CH3Cl adspecies on the Si termination of Mo5Si3(110)
functional: optB88-vdW//rev-vdW-DF2
remark: the same calculation in rev-vdW-DF2 missed its lab check on binding energies
harmonic free energy of adsorption at 10 Pa (200 °C): 0.70 eV
harmonic free energy of adsorption at 10 Pa (300 °C): 0.92 eV
harmonic free energy of adsorption at 10 Pa (400 °C): 1.15 eV

MeCpH adsorbed on Ir(111), MeCpH: 1-methylcyclopentadiene
functional: rev-vdW-DF2
remark: this method missed its lab check on binding energies
harmonic free energy of adsorption at 10 Pa (200 °C): -1.03 eV
harmonic free energy of adsorption at 10 Pa (300 °C): -0.72 eV
harmonic free energy of adsorption at 10 Pa (400 °C): -0.42 eV

NO(ads) on Ru(10-15)
functional: RPBE//rev-vdW-DF2
remark: the same calculation in rev-vdW-DF2 missed its lab check on binding energies
harmonic free energy of adsorption at 10 Pa (200 °C): -1.00 eV
harmonic free energy of adsorption at 10 Pa (300 °C): -0.74 eV
harmonic free energy of adsorption at 10 Pa (400 °C): -0.48 eV

CHCCHCO(ads) on Co(0001)
functional: rev-vdW-DF2
remark: this method missed its lab check on binding energies
harmonic free energy of adsorption at 10 Pa (200 °C): -2.44 eV
harmonic free energy of adsorption at 10 Pa (300 °C): -2.12 eV
harmonic free energy of adsorption at 10 Pa (400 °C): -1.81 eV

AlHF2(ads) on Mo(110)
functional: RPBE//rev-vdW-DF2
remark: the same calculation in rev-vdW-DF2 missed its lab check on binding energies; a bond is so stretched that an adsorbate may be little more than its pieces
harmonic free energy of adsorption at 10 Pa (200 °C): -0.66 eV
harmonic free energy of adsorption at 10 Pa (300 °C): -0.41 eV
harmonic free energy of adsorption at 10 Pa (400 °C): -0.17 eV

CH2CO(ads) on Cu(111)
functional: r2SCAN+rVV10//rev-vdW-DF2
remark: the same calculation in rev-vdW-DF2 missed its lab check on binding energies
harmonic free energy of adsorption at 10 Pa (200 °C): 0.59 eV
harmonic free energy of adsorption at 10 Pa (300 °C): 0.81 eV
harmonic free energy of adsorption at 10 Pa (400 °C): 1.03 eV

Al(CH3)2Cp adsorbed on Al-terminated θ-CuAl2(001)
functional: rev-vdW-DF2
remark: this method missed its lab check on binding energies
harmonic free energy of adsorption at 10 Pa (200 °C): 0.50 eV
harmonic free energy of adsorption at 10 Pa (300 °C): 0.82 eV
harmonic free energy of adsorption at 10 Pa (400 °C): 1.13 eV

Al(CH3)2Cl on Al/Co-terminated CoAl(110)
functional: rev-vdW-DF2
remark: this method missed its lab check on binding energies; some starts fell apart, so it may be short-lived
harmonic free energy of adsorption at 10 Pa (200 °C): -0.23 eV
harmonic free energy of adsorption at 10 Pa (300 °C): 0.03 eV
harmonic free energy of adsorption at 10 Pa (400 °C): 0.29 eV

CH3 adsorbed on Co/Si-terminated CoSi2(110)
functional: RPBE//rev-vdW-DF2
remark: the same calculation in rev-vdW-DF2 missed its lab check on binding energies
harmonic free energy of adsorption at 10 Pa (200 °C): -0.56 eV
harmonic free energy of adsorption at 10 Pa (300 °C): -0.32 eV
harmonic free energy of adsorption at 10 Pa (400 °C): -0.08 eV

HI adsorbate on IrSi(011) with Si termination, indexed with axes b < a < c
functional: rev-vdW-DF2
remark: this method missed its lab check on binding energies; some starts fell apart, so it may be short-lived
harmonic free energy of adsorption at 10 Pa (200 °C): 0.63 eV
harmonic free energy of adsorption at 10 Pa (300 °C): 0.84 eV
harmonic free energy of adsorption at 10 Pa (400 °C): 1.06 eV

cyclo[C(CH2CH3)(SiH3)CHCHCHCH] adsorbed on Ni/Si-terminated NiSi(010) (axes b < a < c)
functional: optB88-vdW//rev-vdW-DF2
remark: the same calculation in rev-vdW-DF2 missed its lab check on binding energies
harmonic free energy of adsorption at 10 Pa (200 °C): -0.94 eV
harmonic free energy of adsorption at 10 Pa (300 °C): -0.60 eV
harmonic free energy of adsorption at 10 Pa (400 °C): -0.27 eV

SiBr2I2 adsorbed on Si-terminated C49-TiSi2(021) (axes a < c < b)
functional: r2SCAN+rVV10//rev-vdW-DF2
remark: the same calculation in rev-vdW-DF2 missed its lab check on binding energies; some starts fell apart, so it may be short-lived
harmonic free energy of adsorption at 10 Pa (200 °C): 0.82 eV
harmonic free energy of adsorption at 10 Pa (300 °C): 1.09 eV
harmonic free energy of adsorption at 10 Pa (400 °C): 1.36 eV